DFT results

HSE gives K6OSI2 (Fm-3m) a D_calc of 2.471 g/cm^3, an average distance from each atom to its closest neighbor of 2.944 Å, a unit cell dimension a of 11.30 Å and an avg. 1NN shell distance (K site) of 2.632 Å.
r²SCAN predicts that Mg2Zn5Se2Te5 (R3m) has a D_calc of 4.947 g/cm^3, an average distance from each atom to its closest neighbor of 2.601 Å, a unit cell dimension a of 4.296 Å, a length of lattice vector c of 73.80 Å and an average nearest-neighbor distance at the 4-coordinate Zn site of 2.621 Å.
HSE gives InVO4 (F-43m) a D_calc of 2.446 g/cm^3, an average distance from each atom to its closest neighbor of 1.741 Å, a unit cell dimension a of 8.545 Å and an average nearest-neighbor distance at the 4-coordinate V site of 1.686 Å. In experiments on InVO4 (phase not stated), the density is 4.61 g/cm³ (crystalline phase).
GGA-PBEsol gives HfZr3O8 (Pmm2) a D_calc of 3.849 g/cm^3, an average distance from each atom to its closest neighbor of 1.987 Å, a unit cell dimension a of 3.998 Å, a cell parameter along the b axis of 6.473 Å, a length of lattice vector c of 9.670 Å and an average nearest-neighbor distance at the 5-coordinate Zr site of 2.036 Å.
r²SCAN predicts that BeAg2PbTe4 (I-42m) has a D_calc of 6.279 g/cm^3, an average distance from each atom to its closest neighbor of 2.595 Å, a unit cell dimension a of 6.201 Å, a length of lattice vector c of 12.96 Å and an average nearest-neighbor distance at the 4-coordinate Pb site of 2.976 Å.
r²SCAN gives Ba2CaS3 (P-3m1) a D_calc of 3.843 g/cm^3, an average distance from each atom to its closest neighbor of 3.061 Å, a unit cell dimension a of 4.363 Å, a length of lattice vector c of 10.77 Å and an average nearest-neighbor distance at the 6-coordinate S site of 3.096 Å.
r²SCAN gives ScZr2Al6 (P6/mmm) a D_calc of 3.990 g/cm^3, an average distance from each atom to its closest neighbor of 2.709 Å, a unit cell dimension a of 7.689 Å, a length of lattice vector c of 3.164 Å and an average nearest-neighbor distance at the 3-coordinate Al site of 2.563 Å.
r²SCAN gives NaCdCl3 (Pm-3m) a D_calc of 2.897 g/cm^3, an average distance from each atom to its closest neighbor of 2.802 Å, a unit cell dimension a of 5.175 Å and an average nearest-neighbor distance at the 12-coordinate Na site of 3.659 Å.
r²SCAN gives YCuHfS4 (Imma) a D_calc of 5.061 g/cm^3, an average distance from each atom to its closest neighbor of 2.422 Å, a unit cell dimension a of 7.431 Å, a cell parameter along the b axis of 7.593 Å, a length of lattice vector c of 10.68 Å and an average nearest-neighbor distance at the 6-coordinate Y site of 2.703 Å.
r²SCAN predicts that WCu (P4/mmm) has a D_calc of 14.95 g/cm^3, an average distance from each atom to its closest neighbor of 2.633 Å, a unit cell dimension a of 2.633 Å, a length of lattice vector c of 3.963 Å and an average nearest-neighbor distance at the 12-coordinate Cu site of 2.690 Å.
GGA-PBEsol gives BaSr3Mg4 (Im-3m) a D_calc of 2.854 g/cm^3, an average distance from each atom to its closest neighbor of 3.609 Å, a unit cell dimension a of 8.334 Å, a Ba–neighbour distance averaged over the 8 closest atoms of 3.609 Å and a Sr–neighbour distance averaged over the 8 closest atoms of 3.609 Å.
r²SCAN predicts that Mg2VTaN4 (P2/m) has a D_calc of 6.978 g/cm^3, an average distance from each atom to its closest neighbor of 2.126 Å, a unit cell dimension a of 5.237 Å, a cell parameter along the b axis of 3.031 Å, a length of lattice vector c of 5.350 Å and a conventional unit cell angle β of 109.5 degrees.
r²SCAN gives ScNbC2 (R-3m) a D_calc of 5.709 g/cm^3, an average distance from each atom to its closest neighbor of 2.253 Å, a unit cell dimension a of 3.202 Å, a length of lattice vector c of 15.91 Å and an average nearest-neighbor distance at the 6-coordinate Sc site of 2.321 Å.
r²SCAN gives AlB2-type VB2 a D_calc of 5.180 g/cm^3, an average distance from each atom to its closest neighbor of 1.912 Å, a unit cell dimension a of 2.985 Å, a length of lattice vector c of 3.014 Å and a V–neighbour distance averaged over the 12 closest atoms of 2.289 Å. In experiments on VB2 (P6/mmm), the density is 5.1 g/cm³ (hexagonal, X-ray) and a = 3.006, c = 3.056 Å.
rVV10 predicts that VNIF3 (P-1) has a D_calc of 3.700 g/cm^3, an average distance from each atom to its closest neighbor of 1.817 Å, a unit cell dimension a of 4.936 Å, a cell parameter along the b axis of 6.972 Å, a length of lattice vector c of 7.529 Å and an avg. 1NN shell distance (F site) of 1.914 Å.
r²SCAN gives Na2Sn2O5 (C2/m) a D_calc of 4.151 g/cm^3, an average distance from each atom to its closest neighbor of 2.020 Å, a unit cell dimension a of 12.34 Å, a cell parameter along the b axis of 3.727 Å, a length of lattice vector c of 6.346 Å and a conventional unit cell angle β of 94.80 degrees.